DFT results

With DFT-r2SCAN, we obtain for Al4 Rh5 Zn1 (P4/mmm) a bare conduction-electron plasma energy Ep of 4.47 eV, a lowest principal unscreened plasma frequency of 4.24 eV, a lowest-energy plasmon of 19.85 eV, a solar absorptance αs (opaque) of 46 %, a visible transmittance T_vis at a film thickness of 10 nm of 28 % and a hyperbolic bandwidth of 0.00 eV. With DFT-r2SCAN, we obtain for MgIr4Ge6 (I-42m) a modulus of rigidity of 77.5 GPa, an elastic modulus of 201 GPa, a Poisson ratio (ν) of 0.30, a crystallographic density Dx of 10.7 g/cm³, a modulus of hydrostatic compression of 166 GPa and a universal elastic anisotropy index of 0.43.